Simulation summary

formula, space group, system, functional, remark, result
Ti2Co3IrPt2, C2/m, -, DFT-r2SCAN, doubtful, average volume per atom 13 Å³ per atom
Hg₂MgTe₃, "Imm2, #44", "(010) face, slab thickness = 13.8 Å", DFT-HSE06, -, conduction band minimum below the vacuum level 4.2 eV